PBEsol+D3 run on rutile-type Br2Ca, (001) slab, film 8.8 angstroms in thickness (remark: doubtful: it includes the strain energy of another functional's geometry) finished: surface energy = 0.40 J/m²
LDA run on Ge2Pt (space group #58), (010) slab, film 12.4 angstroms in thickness (remark: doubtful: it includes the strain energy of another functional's geometry) finished: surface energy = 1.36 J/m²
r²SCAN run on ordered TiSi0.5Ge0.5 (space group #10), (110) slab, film 6.8 angstroms in thickness (remark: doubtful: it includes the strain energy of another functional's geometry) finished: surface energy = 1.33 J/m²
PBE+D3(BJ) run on Mg2OS (space group #123), (110) slab, film 19.4 angstroms in thickness (remark: doubtful: it includes the strain energy of another functional's geometry) finished: surface energy = 0.21 J/m²